Simulation summary

Compound; Space group; System; Functional; Result
18H-silicon carbide; -; (11-20) in-plane biaxial strain of +2%, no out-of-plane cell relaxation; DFT-PBEsol; "mean distance to the nearest neighbour 1.904 Å; shortest distance from Si to its first shell of neighbours 1.903 Å; longest distance from Si to its first shell of neighbours 1.930 Å"
CoAl3; P4/mmm; +2.4% biaxial strain in the (001) plane, other dimensions held; DFT (r2SCAN); "mean distance to the nearest neighbour 2.556 Å; shortest distance from Al to its first shell of neighbours 2.477 Å; longest distance from Al to its first shell of neighbours 2.989 Å"